First-principles data

Cu2InBi2Se2O4 in I4/mmm, Ge substituting for In, 1 in 4 | LDA | density of electronic states g(E) within roughly 0.4 eV on either side of the Fermi level: 0.248 states/eV per atom
NbVMo6 in P4/mmm | r²SCAN | lattice parameter along the a axis: 4.450 Å | unit cell dimension c: 6.296 Å
Ta2NbMo5 in I4/mmm, (100) surface, 4.5 Å film | r²SCAN | work function: 4.5 eV
TiGa2 in I4_1/amd, (001) surface, slab thickness = 18.1 Å | PET-MAD-S 1.6 (machine-learned potential) | surface energy: 1.6 J m⁻²
Pd2In3 in P-3m1, point defect Re_{Pd}, 1 out of 12 | r²SCAN (remark: doubtful) | substitutional energy: 2.8 eV
Ti3W5 in C2/m, point defect Ti_{W} (q = 0) (next to 4 Ti and 4 W), W-rich limit, 24-atom supercell | HSE (remark: doubtful: it includes the strain energy of another functional's geometry) | formation enthalpy: 0.2 eV
Pd5Zn4Al in P4/mmm, (110) surface, 4.4 Å film | HSE (remark: doubtful: it includes the strain energy of another functional's geometry) | surface energy: 1.2 J m⁻²
Mg2Pd4In3 in P-3m1, (11-20) surface, slab thickness = 6.8 Å | HSE | density of electronic states g(E) within roughly 0.2 eV on either side of the Fermi level: 0.319 states/eV per atom
NbSn2 in I4/mcm, (101) surface, 8.6 Å film | GGA-PBEsol | work function: 4.3 eV
PdIn2 in I4/mcm, (100) surface, slab thickness = 6.5 Å | HSE (remark: doubtful: it includes the strain energy of another functional's geometry) | surface energy: 0.9 J m⁻²
W5MoAl2 in P-4m2, neutral Mo vacancy, 32-atom cell | HSE | density of electronic states g(E) within roughly 0.4 eV on either side of the Fermi level: 0.356 states/eV per atom
LaY4 in R-3m, point defect V_{La} (q = 0), Y-rich limit, 35-atom supercell | r²SCAN | formation enthalpy: 1.9 eV